{"compound": "AgK₂Rb₃O₂Te", "space_group": "P-4m2", "method": "r²SCAN", "average high-frequency dielectric constant": 3.213, "orientationally averaged refractive index in the long-wavelength limit": 1.792}
{"compound": "In₂RbCsO₄", "space_group": "I-4", "method": "GGA-PBEsol", "average high-frequency dielectric constant": 3.837, "orientationally averaged refractive index in the long-wavelength limit": 1.959, "birefringence (ne − no)": -0.039}
{"compound": "Ga₃BP₃Sb", "space_group": "Amm2", "method": "r2SCAN+D3(BJ)", "remark": "doubtful", "average high-frequency dielectric constant": 10.49, "orientationally averaged refractive index in the long-wavelength limit": 3.239}
{"compound": "WZnCa₂O₆", "space_group": "I4/m", "method": "HLE16", "average high-frequency dielectric constant": 4.264, "orientationally averaged refractive index in the long-wavelength limit": 2.065}
{"compound": "ScCd2BiO6", "space_group": "R3", "method": "LDA", "remark": "doubtful", "average high-frequency dielectric constant": 5.760, "orientationally averaged refractive index in the long-wavelength limit": 2.400}
{"compound": "AlCs₂H₅", "space_group": "P4/mmm", "method": "HLE16", "average high-frequency dielectric constant": 2.676, "orientationally averaged refractive index in the long-wavelength limit": 1.636, "birefringence (ne − no)": 0.124}
{"compound": "CaCl4", "space_group": "P-1", "method": "r²SCAN", "average high-frequency dielectric constant": 3.464, "orientationally averaged refractive index in the long-wavelength limit": 1.861}
{"compound": "MgAl2Se4", "space_group": "Fd-3m", "method": "AK13", "average high-frequency dielectric constant": 5.354, "orientationally averaged refractive index in the long-wavelength limit": 2.314, "birefringence (ne − no)": 0.000}
{"compound": "Cs2HgPbS4", "space_group": "C2", "method": "AK13", "average high-frequency dielectric constant": 4.454, "orientationally averaged refractive index in the long-wavelength limit": 2.111}
{"compound": "GaSrH₅", "space_group": "P2₁", "method": "GGA-PBEsol", "average high-frequency dielectric constant": 4.584, "orientationally averaged refractive index in the long-wavelength limit": 2.141}
{"compound": "Na₅PS", "space_group": "P4/mmm", "method": "GGA-PBEsol", "remark": "doubtful", "average high-frequency dielectric constant": 6.249, "orientationally averaged refractive index in the long-wavelength limit": 2.500}
{"compound": "SnThLi₂Se₄", "space_group": "P2/m", "method": "GGA-PBEsol", "remark": "doubtful", "average high-frequency dielectric constant": 9.235, "orientationally averaged refractive index in the long-wavelength limit": 3.039}
{"compound": "Al₃AgAs₂Te₂", "space_group": "P-4m2", "system": "-1.6% biaxial strain in the (100) plane", "method": "r²SCAN", "remark": "doubtful", "average high-frequency dielectric constant": 8.011, "orientationally averaged refractive index in the long-wavelength limit": 2.830}
{"compound": "ZnCdMg₂Te₄", "space_group": "P-4m2", "system": "+3% biaxial strain in the (110) plane", "method": "GGA-PBEsol", "remark": "doubtful", "average high-frequency dielectric constant": 7.258, "orientationally averaged refractive index in the long-wavelength limit": 2.694}
{"compound": "WLi₃O₃F₃", "space_group": "R3", "method": "r²SCAN", "average high-frequency dielectric constant": 2.759, "orientationally averaged refractive index in the long-wavelength limit": 1.661, "birefringence (ne − no)": -0.117}
{"compound": "Sn2Cd2SeTe3", "space_group": "Pm", "method": "r²SCAN", "remark": "doubtful", "average high-frequency dielectric constant": 10.40, "orientationally averaged refractive index in the long-wavelength limit": 3.225}
{"compound": "BSiPN₄", "space_group": "R3", "system": "+4.5% biaxial strain in the (10-10) plane", "method": "PBEsol+D3(BJ)", "average high-frequency dielectric constant": 3.897, "orientationally averaged refractive index in the long-wavelength limit": 1.974}
{"compound": "Bi₄TeSO₁₂", "space_group": "C222", "method": "r²SCAN", "average high-frequency dielectric constant": 5.141, "orientationally averaged refractive index in the long-wavelength limit": 2.267}
{"compound": "TaRbF₆", "space_group": "Fm-3m", "system": "+3% uniaxial strain along [111]", "method": "LDA", "average high-frequency dielectric constant": 1.708, "orientationally averaged refractive index in the long-wavelength limit": 1.307, "birefringence (ne − no)": 0.002}
{"compound": "InK₃I₄", "space_group": "I4/mmm", "system": "+3% uniaxial strain along [100]", "method": "GGA-PBEsol", "average high-frequency dielectric constant": 3.910, "orientationally averaged refractive index in the long-wavelength limit": 1.977}
{"compound": "Na2HgSiSe4", "space_group": "I-42m", "method": "GGA-PBEsol", "remark": "doubtful", "average high-frequency dielectric constant": 6.142, "orientationally averaged refractive index in the long-wavelength limit": 2.478}
{"compound": "SnAl₂Te", "space_group": "I-42d", "method": "GGA-PBEsol", "remark": "doubtful", "average high-frequency dielectric constant": 13.66, "orientationally averaged refractive index in the long-wavelength limit": 3.696}
{"compound": "La3CuO6", "space_group": "P2/m", "method": "GGA-PBEsol", "remark": "doubtful", "average high-frequency dielectric constant": 6.157, "orientationally averaged refractive index in the long-wavelength limit": 2.481}
{"compound": "AgCs₃Br₄", "space_group": "Pm-3m", "method": "LDA", "remark": "doubtful", "average high-frequency dielectric constant": 3.640, "orientationally averaged refractive index in the long-wavelength limit": 1.908}
{"compound": "BaKAs", "space_group": "F-43m", "method": "GGA-PBEsol", "remark": "doubtful", "average high-frequency dielectric constant": 6.323, "κl,avg (300 K) [W/(m·K)]": 2.700, "average lattice thermal conductivity of the isotopically pure crystal at room temperature [W/(m·K)]": 2.706, "orientationally averaged refractive index in the long-wavelength limit": 2.514}
{"compound": "K₂FrI₂Br", "space_group": "Cm", "method": "r²SCAN", "average high-frequency dielectric constant": 2.680, "orientationally averaged refractive index in the long-wavelength limit": 1.637}
{"compound": "TaAl₂AsO₈", "space_group": "Cmmm", "method": "N12", "remark": "doubtful", "average high-frequency dielectric constant": 4.391, "orientationally averaged refractive index in the long-wavelength limit": 2.095}
{"compound": "Ag₃SF", "space_group": "R3", "method": "r2SCAN+D3(BJ)", "remark": "doubtful", "average high-frequency dielectric constant": 6.499, "orientationally averaged refractive index in the long-wavelength limit": 2.549}
{"compound": "CdGaAlSTe3", "space_group": "P1", "method": "r2SCAN+D3(BJ)", "average high-frequency dielectric constant": 7.068, "orientationally averaged refractive index in the long-wavelength limit": 2.659}
{"compound": "Ba2TiPbO6", "space_group": "Amm2", "method": "GGA-PBEsol", "remark": "doubtful", "average high-frequency dielectric constant": 5.884, "orientationally averaged refractive index in the long-wavelength limit": 2.426}
{"compound": "MgSeO₄", "space_group": "I-4", "system": "+1.5% biaxial strain in the (001) plane", "method": "r2SCAN+D4", "average high-frequency dielectric constant": 2.099, "orientationally averaged refractive index in the long-wavelength limit": 1.449, "birefringence (ne − no)": 0.000}
{"compound": "WCd₂MgO₆", "space_group": "R3", "system": "at 7.5 GPa", "method": "r2SCAN+D3(BJ)-ATM", "average high-frequency dielectric constant": 4.949, "orientationally averaged refractive index in the long-wavelength limit": 2.225, "birefringence (ne − no)": -0.033}